r²SCAN gives the complex formed by Hf-site La and interstitial F in baddeleyite-type hafnium dioxide (remark: the host may rearrange around La_Hf–F_i(0)) a metastable acceptor level (0/-1) above E$_v$ of 1.34 eV.